Q: What does PBE give for Ti3CN2 in P-3m1, #164?
A: The lowest q = 0 optical phonon frequency ν_opt (minus sign if imaginary) is 167.4 1/cm.

Q: What does PBE give for Pb2F2ClBr in P4mm, #99 (ε_[100] = -3%, uniaxial)?
A: The lowest q = 0 optical phonon frequency ν_opt (minus sign if imaginary) is 27.22 1/cm, the direction-averaged optical dielectric constant is 4.734 and the static refractive index n(0) averaged over directions is 2.176.

Task: estimate the PBEsol result for InGaAl2N4 in P-42m (+6.75% shear strain between [110] and [001]).
Answer: lowest q = 0 optical phonon frequency ν_opt (minus sign if imaginary) 152.5 1/cm, direction-averaged optical dielectric constant 5.788 and static refractive index n(0) averaged over directions 2.406

Task: estimate the EAM (force field) result for fluorite-type Al2Cu (ε_biax = -3% in the (001) plane, all other strains zero).
Answer: lowest q = 0 optical phonon frequency ν_opt (minus sign if imaginary) 344.2 1/cm

Q: What does PET-OMAD-S (machine-learned potential) give for ZrSiGeC in R3m, #160?
A: The lowest q = 0 optical phonon frequency ν_opt (minus sign if imaginary) is 75.38 1/cm.

Task: estimate the MACE-MPA-0 (machine-learned potential) result for Zr4Cr3N7 in C2/m, #12.
Answer: lowest q = 0 optical phonon frequency ν_opt (minus sign if imaginary) 107.3 1/cm

Task: estimate the SevenNet-0 (machine-learned potential) result for wurtzite HgSe (fixed CdSe cell).
Answer: lowest q = 0 optical phonon frequency ν_opt (minus sign if imaginary) 15.51 1/cm

Task: estimate the SevenNet-l3i5 (machine-learned potential) result for IrCo2 in P-3m1.
Answer: lowest q = 0 optical phonon frequency ν_opt (minus sign if imaginary) 67.06 1/cm

Task: estimate the PBEsol result for Sc2InAl2N5 in R-3m, #166 (+2% uniaxial deformation along [0001], cell otherwise fixed).
Answer: lowest q = 0 optical phonon frequency ν_opt (minus sign if imaginary) 103.7 1/cm

Task: estimate the PET-OMAD-S+D3(BJ) (machine-learned potential) result for NaPSeTe in P3m1, #156.
Answer: lowest q = 0 optical phonon frequency ν_opt (minus sign if imaginary) -74.87 1/cm

Q: What does EAM (force field) give for ZrTa in Cmmm, #65?
A: The lowest q = 0 optical phonon frequency ν_opt (minus sign if imaginary) is 75.22 1/cm.

Q: What does PBE give for wurtzite ZnO (ε_[0001] = +0.5%, uniaxial)?
A: The lowest q = 0 optical phonon frequency ν_opt (minus sign if imaginary) is 92.63 1/cm.